Computed values

TiCoBi (F-43m, cubic)
functional: PBEsol
formation energy per atom: -0.36 eV atom⁻¹